| crystal | case | theory | remark | mean bond length of OH bound to 2 cations (at the polarization's negative face) [Å] | mean Bader charge of OH bound to 2 cations (at the polarization's negative face) [e] | mean Bader charge of H2O bound to no cations (at the polarization's negative face) [e] | mean bond length of H2O bound to 1 cation (at the polarization's negative face) [Å] | mean Bader charge of H2O bound to 1 cation (at the polarization's negative face) [e] |
|---|---|---|---|---|---|---|---|---|
| a free-standing (111) film of 10 cation layers cut from polar orthorhombic (Pca21) Hf0.5Zr0.5O2 | polar axis c, Hf and Zr in alternate planes, with 4 H2O taken up on each face and 1 × (H⁺ taken off on the positive face and H⁺ added on the negative face) per 45 Å² cell | r2SCAN+rVV10 | not checked against measurements | 2.21 | -0.70 | -0.02 | 2.32 | 0.01 |